Simulation summary

formula & case & functional & remark & result \\
\hline
Si0.5Ge0.5(100)-(2×1), with one Cl on each dimer atom, after replacing 6.5 Cl per nm² by F & 1.23 nm² cell & r2SCAN+rVV10 & a rebuilt layer, which a real surface needn't reach; one random arrangement of the alloy & Bader charge state (average net charge) of newly added F attached to 1 Si -0.88 e; d(F-Si), mean for added F bonded to 1 Si 1.601 Å \\
HBr/TiO$_{2}$(110) (rutile, 3.5 molecules nm⁻² adsorbed on the clean surface) & lateral cell area of 1.15 nm² & r2SCAN+rVV10 & sensitive to the slab's thickness & Bader charge state (average net charge) of newly added Br attached to 1 Ti -0.53 e; d(Br-Ti), mean for added Br bonded to 1 Ti 2.456 Å \\
initially bare RuAl(110), after adsorbing 12.0 F per nm² & 1.00 nm² cell & r2SCAN+rVV10 & a rebuilt layer, which a real surface needn't reach; r2SCAN+rVV10's magnetism here may be an artefact & Bader charge state (average net charge) of newly added F attached to 2 Al -0.93 e; d(F-Al), mean for added F bonded to 2 Al 1.850 Å \\
Br-substituted m-ZrO$_{2}$($\bar{1}$11), initially bare, with 5.3 O per nm² removed and 2 Br added for each & lateral cell area of 1.33 nm² & r2SCAN+rVV10 & a rebuilt layer, which a real surface needn't reach & Bader charge state (average net charge) of newly added Br attached to 2 Zr -0.61 e; d(Br-Zr), mean for added Br bonded to 2 Zr 2.797 Å \\
HfO$_{2}$ (amorphous, initially bare) after HF adsorption to a surface coverage of 7.5 per square nanometer & lateral cell area of 1.20 nm² & r2SCAN+rVV10 & a rebuilt layer, which a real surface needn't reach; one patch of a glass that a learned potential made & Bader charge state (average net charge) of newly added H attached to 1 O 0.64 e; d(H-O), mean for added H bonded to 1 O 0.976 Å \\
a rearranged form of amorphous SiO2 with OH, after adsorbing 4.1 HCl per nm² & 1.45 nm² cell & r2SCAN+rVV10 & a rebuilt layer, which a real surface needn't reach; one patch of a glass that a learned potential made & Bader charge state (average net charge) of newly added Cl attached to 1 Si -0.78 e; d(Cl-Si), mean for added Cl bonded to 1 Si 2.024 Å \\
initially clean wurtzite ZnO(10$\bar{1}$0) surface after adsorption of 11.9 H atoms per nm² & lateral cell area of 1.34 nm² & r2SCAN+rVV10 & - & Bader charge state (average net charge) of newly added H attached to 1 Zn -0.39 e; d(H-Zn), mean for added H bonded to 1 Zn 1.549 Å \\
F-modified α-Al$_{2}$O$_{3}$(0001) with 15.3 nm⁻² bridge-bonded F, after 2:1 F-for-O substitution of 0.7 O nm⁻² & lateral cell area of 1.37 nm² & r2SCAN+rVV10 & a rebuilt layer, which a real surface needn't reach & average Bader charge of added F bonded to 3 Al, at least one of which lies more than 0.6 Å above it -0.93 e; mean F–Al bond distance for added F coordinated to 3 Al and lying more than 0.6 Å below at least one of them 1.961 Å \\
H-saturated Si(111) (one H bonded to each top Si atom) after 5.2 HF per nm² have been adsorbed & lateral cell area of 1.15 nm² & r2SCAN+rVV10 & a rebuilt layer, which a real surface needn't reach & Bader charge state (average net charge) of newly added F attached to 1 Si -0.87 e; d(F-Si), mean for added F bonded to 1 Si 1.591 Å \\
TiN(111), with a full layer of O in the places of the next N, after adsorbing 9.7 Cl per nm² & lateral cell area of 0.93 nm² & r2SCAN+rVV10 & a rebuilt layer, which a real surface needn't reach & average Bader charge of added Cl bonded to 3 Ti, at least one of which lies more than 0.6 Å above it -0.67 e; mean Cl–Ti bond distance for added Cl coordinated to 3 Ti and lying more than 0.6 Å below at least one of them 2.590 Å \\
HBr-adsorbed β-Ga$_{2}$O$_{3}$(010) (rearranged, initially clean, 10.2 molecules/nm²) & lateral cell area of 1.37 nm² & r2SCAN+rVV10 & a rebuilt layer, which a real surface needn't reach & Bader charge state (average net charge) of newly added Br attached to 1 Ga -0.52 e; d(Br-Ga), mean for added Br bonded to 1 Ga 2.340 Å \\
initially clean Cu(100) after adsorption of 7.9 N atoms per nm² & lateral cell area of 1.01 nm² & r2SCAN+rVV10 & - & Bader charge state (average net charge) of newly added N attached to 4 Cu -1.21 e; d(N-Cu), mean for added N bonded to 4 Cu 1.802 Å \\
clean InP(110) surface after uptake of 8.2 F atoms/nm² & lateral cell area of 1.47 nm² & r2SCAN+rVV10 & a rebuilt layer, which a real surface needn't reach & Bader charge state (average net charge) of newly added F attached to 2 In -0.77 e; d(F-In), mean for added F bonded to 2 In 2.152 Å \\
restructured amorphous Si$_{3}$N$_{4}$ surface bearing NH$_{2}$ and NH following uptake of 1.7 HF per nm² & lateral cell area of 1.16 nm² & r2SCAN+rVV10 & a rebuilt layer, which a real surface needn't reach; one patch of a glass that a learned potential made & Bader charge state (average net charge) of newly added F attached to 1 Si -0.89 e; d(F-Si), mean for added F bonded to 1 Si 1.605 Å \\
fluorinated (110) surface of rutile SnO$_{2}$ bearing 4.7 terminal and 4.7 bridging F atoms per nm², following uptake of 4.7 HF molecules per nm² & lateral cell area of 1.29 nm² & r2SCAN+rVV10 & a rebuilt layer, which a real surface needn't reach; sensitive to the slab's thickness & Bader charge state (average net charge) of newly added H attached to 1 O 0.68 e; d(H-O), mean for added H bonded to 1 O 0.995 Å \\
initially clean Pt(111) after adsorption of 7.5 I atoms per nm² & lateral cell area of 0.80 nm² & r2SCAN+rVV10 & a rebuilt layer, which a real surface needn't reach; r2SCAN+rVV10's magnetism here may be an artefact & Bader charge state (average net charge) of newly added I attached to 2 Pt 0.06 e; d(I-Pt), mean for added I bonded to 2 Pt 2.620 Å \\